## La$_8$RhGe$_5$ [I-4, tetragonal], neutral Rh-on-La antisite defect ($\mathrm{Rh_{La}}$) (9-fold site), 28-atom simulation cell
DFT-LDA results
near-Fermi-level density of states (DOS, window half-width ≈ 0.4 eV): 0.719 states/eV per atom

## D022 VAl3 [I4/mmm]
rev-vdW-DF2 results
near-Fermi-level density of states (DOS, window half-width ≈ 0.4 eV): 0.282 states/eV per atom

## D024 ZrPt$_3$ (0001), film thickness 16.2 Å
r2SCAN meta-GGA results
near-Fermi-level density of states (DOS, window half-width ≈ 0.2 eV): 0.366 states/eV per atom

## SiO2 [P1], neutral Fe interstitial, 48-atom cell
r²SCAN+rVV10 results
total magnetization of the cell: 4 Bohr magnetons
maximum local spin moment: 3.330 Bohr magnetons